{"compound": "amorphous InGaZnO4 with a low mass density of 4.75 g cm⁻³", "system": "Ga atom (bonded to 4 O; 3.67 Å from the defect) at an O vacancy (charge 0; the missing O was bonded to 2 In and 1 Ga; nearest metals In at 1.5 Å, Ga at 1.9 Å, Zn at 3.0 Å, In at 3.1 Å and Ga at 3.4 Å)", "method": "DFT-r2SCAN", "remark": "such values missed their lab check; a learned potential made the glass; includes a lasting rearrangement of the glass", "⁷¹Ga quadrupole coupling C_Q (eQV_zz/h) [MHz]": -23.0, "EFG asymmetry parameter η": 0.12}